First-principles data

Compound  Space group  System  Method  Remark  Result
Sr2OS  #166  -  PBE0@PBE  -  calculated band gap 4.2 eV
BN  -  2D form  HSE  -  electron affinity χ 0.9 eV
(001)-oriented MnS surface  #225  7.4 Å thick  GGA-PBEsol  not the ground state  net magnetic moment μ 2.3 μB/atom
SnMg3  #194  -  GGA-PBE  -  V/N 23 Å³/atom
Ge2SSe  -  2D form  r²SCAN  -  electron affinity χ 3.2 eV
ZrSe3  #11  -  r²SCAN+rVV10  doubtful: the gap is so narrow that the bands may be crossed or inverted  calculated minimum direct band gap 0.543 eV
(010)-oriented TiZrN2 surface  #59  8.8 Å thick  r²SCAN  -  calculated band gap 0.0 eV
(100)-oriented AlNaSi surface  #129  4.1 Å thick  LDA  -  electron affinity χ 3.1 eV
GaIn3Se2S2  #156  Cd on the Ga site (Cd_Ga), -3% biaxial strain in the (0001) plane, 1/4 doping  PBE+D3(BJ)  -  lattice constant a 3.770 Å; length of lattice vector c 16.40 Å; doped-site bond distance d_avg, averaged over the 4 nearest neighbours 2.628 Å; volumetric strain based on volume per atom -1.188 %
Cs2ScTlCl6  Fm-3m  -  GGA-PBEsol  -  V/N 33 Å³/atom
(100)-oriented eta2-CuAl surface  -  15.9 Å thick  GGA-PBE  -  average distance from each atom to its closest neighbor 2.470 Å; slab thickness between the outermost nuclei 14.56 Å; minimum interatomic distance 2.359 Å
WTaTe4  #187  neutral Te vacancy (V_Te) (next to 3 Ta), 24-site supercell, all Δμ = 0 relative to the elemental phases  PET-OMAD-S (machine-learned potential)  doubtful: it includes the strain energy of another functional's geometry  energy of formation 2.5 eV